First-principles data

Compound & Case & Functional & Remark & ⁷¹Ga quadrupole coupling C_Q (eQV_zz/h) [MHz] \\
\hline
amorphous InGaZnO4 & Ga atom (bonded to 5 O; 3.52 Å from the defect) at an O vacancy holding one H (charge +1; as H on metal; the missing O was bonded to 3 In and 1 Ga; nearest metals In at 2.2 Å, Ga at 2.3 Å, In at 2.3 Å, In at 2.7 Å and Ga at 3.6 Å) & LAK on r2SCAN geometries & such values missed their lab check; a learned potential made the glass & -15.7 \\